Computed values

Q: What does rev-vdW-DF2 give for (CH3)3CNH2* on Co(0001)?
A: The ΔZPE_ads is 0.04 eV, the net adsorbate charge (Bader partitioning of the electron density) is 0.07 e, the work function shift on adsorption at 1 adsorbate per 0.85 nm² is -1.39 eV and the highest harmonic vibrational frequency of the adsorbate is 3334 1/cm.

Q: What does PBE0-D3(BJ) on r2SCAN+rVV10 geometries give for one HCl molecule in amorphous SiO2 of low density (at one cell's lowest site, centred 3.22 Å from the nearest atom of the undisturbed glass, closest contact H to O 1.97 Å) (remark: not checked against measurements; the glass is a bond-switching model)?
A: The dissolution energy (referenced to the free gas, negative if favorable) is -0.45 eV.

Task: estimate the HSE06 on r2SCAN+rVV10 geometries result for a freestanding (111)-oriented Hf0.5Zr0.5O2 thin film 4 cation layers thick, cut from the ferroelectric orthorhombic Pca2_1 phase (polar axis c, Hf and Zr in alternate planes, bare) (remark: not checked against measurements; includes the effect of the field from its faces' net charge).
Answer: surface excess energy per unit area relative to the parent crystal, averaged over both sides 1.265 J m⁻² and ΔE vs. bulk monoclinic (P21/c) 514.6 meV per cation

Task: estimate the r2SCAN result for Pb on Si's site at the 90° Shockley partial in Si (space group Fd-3m) (Burgers vector 1/6⟨112⟩, line along ⟨110⟩, glide plane (111), core structure: glide set, with the double-period reconstruction, one defect per 15.4 Å of line) (remark: this method missed its lab check).
Answer: defect–dislocation interaction energy at defect charge q = 0, with attraction counted as positive 0.62 eV

Task: estimate the PBE0-D3(BJ) result for the gas-phase reaction Si(NMe2)3(NiPr2) → SiH(NMe2)3 + iPrN=CMe2 (remark: not checked against measurements).
Answer: single-step enthalpy barrier at 298 K 300.7 kJ mol⁻¹ and single-step entropy of the transition state relative to the reactants at 298 K and 1 bar -12 J/(mol K)

Q: What does LDA give for tetragonal (P42/nmc) HfO2 with Y on 6.25% of the cation sites and compensating vacancies on 1.56% of the O sites, with the dopants filling adjacent cation planes in turn, normal to the polar phase's c axis (stress-free, Hf30Y2O63 cell) (remark: not checked against measurements; the cell is held, and may deform if free)?
A: The average high-frequency dielectric constant ε∞ is 5.16.

Q: What does r2SCAN ΔSCF on r2SCAN+rVV10 geometries give for a surface Hf atom (bonded to 6 O, and to O of the adsorbate; 3.1 Å below the adsorbate-free surface's top heavy atom; one of 2 alike) beside adsorbed atomic O on amorphous HfO2 with 6.7 OH groups/nm² (coverage 0.84 per nm²) (remark: its lab check passed, but had no case like this; one small patch, and a learned potential made the glass; a bond of the surface opens; less sure for a transition metal in a compound)?
A: The Hf 4f7/2 binding energy shift relative to the substrate peak is 0.23 eV, the Hf 4f7/2 CLS in the initial-state approximation, relative to the substrate peak is 0.10 eV and the final-state (screening) contribution to the Hf 4f7/2 binding energy shift from the substrate line is 0.13 eV.

Task: estimate the transition-state theory on ωB97M-V//PBE0-D3(BJ) result for the gas-phase reaction Rh(EtCp)(C2H4)2 + NH3 → Rh(NH2)(C2H4)2 + EtCpH (remark: not checked against measurements; the saddle lies below the separated products; the barrier from the reactants' complex may be much higher).
Answer: log10 of the effective first-order rate constant in s⁻¹ for 100 Pa of coreactant at 200 °C -16.5, log10 of the effective first-order rate constant in s⁻¹ for 100 Pa of coreactant at 300 °C -13.2 and log10 of the effective first-order rate constant in s⁻¹ for 100 Pa of coreactant at 400 °C -10.9